Calculations on La2CuTcO6 (space group P2_1/c) with r2SCAN meta-GGA yield a cell volume per atom of 12.6 Å³ per atom.